- TiN/Si(001) Schottky junction: r2SCAN interface energy 2.17 J/m²
- Zn/Cd2SeTe(001) Schottky junction: r2SCAN interface energy 0.24 J/m²
- CaSi/AlSb(110) Schottky junction: r2SCAN interface energy -0.12 J/m²
- ScGa on AlAs(001): r2SCAN interface energy -0.53 J/m²
- PtSi/Si(111) Schottky junction, with Y segregation: r2SCAN interface energy 0.21 J/m²
- Bi/GaP(001) Schottky junction: r2SCAN interface energy 0.81 J/m²
- Y5Si3/Si(111) Schottky junction, with Ge segregation: r2SCAN interface energy 0.12 J/m²
- YNi3/AlAs(001) Schottky junction: r2SCAN interface energy 0.04 J/m²
- LaPt2/SiGe(110) Schottky junction: r2SCAN interface energy 0.06 J/m²
- HfGe/Ge(110) Schottky junction: r2SCAN interface energy 1.13 J/m²
- TaC/c-BN(001) Schottky junction: r2SCAN interface energy 3.64 J/m²
- OsO2/β-Ga2O3(100) Schottky junction: r2SCAN interface energy 0.69 J/m²
- HfN/O-terminated diamond(110) Schottky junction: r2SCAN interface energy -1.81 J/m²
- Zr5Si3 on Ge(001): r2SCAN interface energy 0.19 J/m²
- CaAu5/3C-SiC(110) Schottky junction: r2SCAN interface energy 1.90 J/m²
- Er5Ga3/AlN(000-1) Schottky junction: r2SCAN interface energy 0.90 J/m²
- ScPd3/InAlAs2(001) Schottky junction: r2SCAN interface energy 0.55 J/m²
- Ag on AlP(001): r2SCAN interface energy 1.20 J/m²
- RuO2 on diamond(001): r2SCAN interface energy 2.50 J/m²
- VPd2/Ge(110) Schottky junction: r2SCAN interface energy -0.14 J/m²
- PdCoO2/CdSe(000-1) Schottky junction: r2SCAN interface energy -1.13 J/m²
- Hf on AlSb(110): r2SCAN interface energy 0.35 J/m²
- Hf2Si/Si(111) Schottky junction, with Ir segregation: r2SCAN interface energy 0.36 J/m²
- VNi2/4H-SiC(000-1) Schottky junction: r2SCAN interface energy 1.28 J/m²